DFT results

| Crystal | System | Method | Remark | O 1s binding energy shift in the initial-state approximation, relative to the O mean in the pristine film [eV] | Initial-state chemical shift of the O 1s XPS binding energy from the same atom's defect-free value [eV] |
|---|---|---|---|---|---|
| amorphous InGaZnO4 of low density (5.24 g/cm³) | O atom (bonded to 1 In, 1 Ga and 1 Zn; 3.88 Å from the defect) at an O vacancy holding one H (charge +1; as H on metal; the missing O was bonded to 1 In, 1 Ga and 1 Zn; nearest metals Zn at 1.8 Å, In at 2.0 Å, Ga at 2.8 Å, Zn at 3.0 Å and Zn at 3.3 Å) | r2SCAN | not checked against measurements; a learned potential made the glass; the structure isn't a minimum in HSE06; without the cell's charged background, about 0.2 eV higher per unit of positive charge; with the core hole its sign may differ | -0.19 | -0.05 |